First-principles data

| Compound | Space group | System | experimental value | Method | Result |
|---|---|---|---|---|---|
| cubic GaAs | - | -4.5% (111) biaxial strain | unstrained GaAs (zinc blende, F-43m): hole mass 0.5 m_e | r2SCAN+rVV10 | orientationally averaged effective hole mass (harmonic average) 0.148 m₀; ΔE vs. the undeformed cell 55.59 meV/atom; average in-plane stress (tensile positive) -9.414 GPa |
| LiBiSe2 | R-3m | - | - | PBEsol | orientationally averaged effective hole mass (harmonic average) 0.758 m₀; modulus of rigidity (Hill average) 24.90 GPa; aggregate Young's modulus Y (VRH) 62.35 GPa; elastic stiffness coefficient c11 83.90 GPa; elastic stiffness coefficient c12 27.05 GPa |